LAK on r2SCAN geometries run on In-Ga-Zn oxide (amorphous, 2:3:1 metal atomic ratio), O atom (bonded to 3 Ga; 2.97 Å from the defect) at an O vacancy (charge 0; the missing O was bonded to 2 In and 2 Ga; nearest metals Ga at 1.6 Å, In at 2.0 Å, In at 2.2 Å, Ga at 2.2 Å and Zn at 3.5 Å) (remark: such values missed their lab check; a learned potential made the glass) finished: ¹⁷O QCC (C_Q) = 4.40 MHz
DD-PBE0 on HSE06 geometries run on monoclinic HfO2 (space group No. 14), Hf-site Ti complexed with N at an interstitial site (Ti_Hf–N_i), charge +2, spin 1/2, about C1 symmetry, nucleus: O with 1 N at 1.36 Å, 1 Ti at 2.22 Å and 2 Hf at 2.29 to 2.40 Å, 1.36 Å from the atom with the most spin finished: ¹⁷O Fermi contact term = -13.9 MHz, anisotropic ¹⁷O hyperfine coupling constant b (A∥ = a + 2b) = -22.3 MHz, ¹⁷O nuclear quadrupole coupling e²Qq/h = -11.6 MHz, spin-up minus spin-down electron count in the atom's Voronoi cell = 0.116 electrons
r2SCAN+rVV10 run on V_O defect in the vicinity of the interface between HfO2/SiO2 and Si0.5Ge0.5(001) coherently strained to Si, 0.7 Å into the amorphous SiO2 from interface 1, the upper (001) face of Si0.5Ge0.5 against SiO2, total charge 0, reaction: Si-Si + H2O → Si-OH + H-Si (remark: one path at one site in one model; not checked against measurements) finished: activation energy of the forward reaction = 0.81 eV, reverse reaction barrier = 2.10 eV, energy difference between final and initial states, E_f − Ei = -1.29 eV
r2SCAN on HSE06 geometries run on α-quartz SiO2, Si-site Mg complexed with Li at an interstitial site (Mg_Si–Li_i), charge +1, spin 1, about C2 symmetry, nucleus: Si with 4 O at 1.60 to 1.64 Å, 3.3 Å from the atom with the most spin, mean of 2 alike (remark: the ground state is unsure; the isotropic part lacks core polarization) finished: ²⁹Si isotropic hyperfine coupling constant = 0.81 MHz, anisotropic part b of the silicon-29 hyperfine interaction (where A∥ = a + 2b) = -0.25 MHz
optB88-vdW on rev-vdW-DF2 geometries run on clean Ni(111), ordered monolayer of the phosphonic acid C12H27O3P (R-PO(OH)2 → RPO3* + H2, R = dodecyl) (remark: this kind of calculation missed its lab check) finished: packing density with the lowest energy per molecule among 3.21, 3.85 and 4.81 = 4.81 molecules/nm²
r2SCAN ΔSCF run on amorphous In2O3 (a-In2O3), In atom (with a share of the trapped electrons; neighbours O at 2.12, 2.13, 2.24 and 2.57 Å; nearest metal In at 2.86 Å; 1.87 Å from the defect) at an O vacancy (charge 0; the missing O was bonded to 4 In; nearest metals In at 1.9 Å, In at 2.1 Å, In at 2.3 Å, In at 2.8 Å and In at 3.9 Å) (remark: not checked against measurements; a learned potential made the glass; the structure isn't a minimum in HSE06; it may ionize in a larger cell) finished: In 3d binding energy relative to the average for indium in the defect-free film = -0.31 eV
PBEsol on rescaled r2SCAN geometries run on W2N (space group I41/amd), free-standing 1.13 nm thick (101) film, 18 atomic layers, both faces W-terminated and cut 0.94 Å above the next N/W layer (remark: not checked against measurements) finished: excess energy with respect to bulk at 0 K = 0.445 eV atom⁻¹, excess energy per unit nominal surface area at 0 K = 3.36 J/m2
HSE06 + one-dimensional multiphonon theory run on rutile TiO2 (space group No. 136), Ti-site Ni (NiTi), net spin moment: 1 μB for charge +1, 0 μB for charge 0 (remark: one charge is never the lowest (negative U); the spin is unsure; the same atoms are lower as another defect; depends on the cell's size; the host also self-traps holes; from an extrapolated curve; such values missed their lab check badly, and real capture can be far faster) finished: direct multiphonon hole capture cross-section at room temperature, charge state 0 = 7.6e-16 cm², direct multiphonon hole capture cross-section at 150 K, charge state 0 = 1.1e-16 cm², direct multiphonon hole capture cross-section at 450 K, charge state 0 = 1.8e-15 cm², hole trapping coefficient at room temperature via direct multiphonon emission, trap charge state 0 prior to capture = 5.5e-09 cm³/s, local Arrhenius activation energy of the cross-section for capturing a hole at charge 0, near 300 K = 0.06 eV
rev-vdW-DF2 run on reaction CH3OH* + Cl* → CH3O* + HCl* on Mo(110) precovered with 5.3 Cl per nm², periodic surface cell of 1.12 square nanometres (remark: not checked against measurements; the layer rearranges into a higher form than its reference, and a lower one may exist; an adsorbed state may be short-lived) finished: ΔE_rxn (species adsorbed separately) = 0.69 eV
transition-state theory with Eckart tunneling on PBE0-D3(BJ)//ωB97X-D3(BJ) run on gas-phase protolysis Ti(N(CH3)2)3Cp + N2H4 → Ti(N(CH3)2)2(NH2NH)Cp + HN(CH3)2 (remark: the same calculation in ωB97M-V missed its lab check on rates) finished: log₁₀ of the second-order rate constant (cm³ molecule⁻¹ s⁻¹) in the infinite-pressure limit at 100 °C = -25.9, log₁₀ of the second-order rate constant (cm³ molecule⁻¹ s⁻¹) in the infinite-pressure limit at 200 °C = -24.0, log₁₀ of the second-order rate constant (cm³ molecule⁻¹ s⁻¹) in the infinite-pressure limit at 300 °C = -22.6, log₁₀ of the second-order rate constant (cm³ molecule⁻¹ s⁻¹) in the infinite-pressure limit at 400 °C = -21.6
r²SCAN run on amorphous In-Ga oxide (In:Ga = 1:5), O atom (bonded to 1 In and 2 Ga at 1.85 to 2.07 Å), defect-free, quenched sample 6 (remark: such values missed their lab check; a learned potential made the glass) finished: ¹⁷O QCC (C_Q) = 5.94 MHz, asymmetry parameter η of the electric field gradient tensor = 0.39
HSE06 ΔSCF on r2SCAN+rVV10 geometries run on clean Ge(100)-p(2×2) with buckled dimers, N atom (bonded to 2 C and Sn, and to Ge of the surface; one of 2 alike) of intact adsorbed Sn(NMe2)4, areal coverage of 0.78 per square nanometer (remark: its lab check passed, but had no case like this; at best metastable, as a reacted form is lower; less sure, as electrons probably drifted into a level that the hole pulls down) finished: N 1s BE (vs. E_vac of the adsorbate-free surface, one-point calibration to experiment) = 404.09 eV
r²SCAN run on amorphous In-Ga-O with In:Ga = 1:2, Ga atom (bonded to 4 O at 1.81 to 1.93 Å), pristine, quenched model 8 (remark: such values missed their lab check; a learned potential made the glass) finished: ⁷¹Ga C_Q = -26.7 MHz, asymmetry parameter η of the electric field gradient tensor = 0.84
PBEsol on HSE06 geometries run on hafnon (HfSiO4), O-site F complexed with H at an interstitial site (F_O–H_i), charge -1, spin 1/2, about C1 symmetry, nucleus: H with 1 Si at 1.47 Å, part of the defect, 2.63 Å from the atom with the most spin (remark: this charge is never the stable one) finished: ¹H Fermi contact coupling = -10.5 MHz, T(¹H) (A∥ = A_iso + 2T) = 5.80 MHz, spin-up minus spin-down electron count in the atom's Voronoi cell = 0.068 electrons
HSE06 on r2SCAN geometries run on In-Ga-Zn oxide (amorphous, 3:2:1 metal atomic ratio), O atom (bonded to 3 In and 1 Ga; 2.82 Å from the defect) at interstitial H (charge -1; as H on metal; nearest metals Ga at 1.5 Å, In at 2.3 Å, Ga at 3.4 Å, Ga at 3.7 Å and Zn at 3.8 Å) (remark: such values missed their lab check; a learned potential made the glass; usually not the lowest form at this charge; includes a lasting rearrangement of the glass) finished: ¹⁷O QCC (C_Q) = 3.64 MHz
transition-state theory with Eckart tunneling on PW6B95-D3(BJ)//ωB97X-D3(BJ) run on gas-phase ligand exchange between SiBr4 and SiH2I2 to form SiBr3I and SiH2BrI (remark: not checked against measurements) finished: log₁₀ of the second-order rate constant (cm³ molecule⁻¹ s⁻¹) in the infinite-pressure limit at 100 °C = -37.5, log₁₀ of the second-order rate constant (cm³ molecule⁻¹ s⁻¹) in the infinite-pressure limit at 200 °C = -32.8, log₁₀ of the second-order rate constant (cm³ molecule⁻¹ s⁻¹) in the infinite-pressure limit at 300 °C = -29.7, log₁₀ of the second-order rate constant (cm³ molecule⁻¹ s⁻¹) in the infinite-pressure limit at 400 °C = -27.5